* amorphous InGaZnO4 of low density (5.24 g/cm³), O atom (bonded to 1 In and 2 Ga; to 1 In, 2 Ga and 1 Zn without the defect; 3.62 Å from the defect) at an O vacancy holding one H (charge +1; as H on metal; the missing O was bonded to 2 In and 2 Zn; nearest metals Zn at 1.7 Å, In at 2.3 Å, Zn at 2.4 Å, In at 2.8 Å and Zn at 4.3 Å): LAK on r2SCAN geometries (remark: such values missed their lab check; a learned potential made the glass; includes a lasting rearrangement of the glass) ¹⁷O QCC (C_Q) 3.48 MHz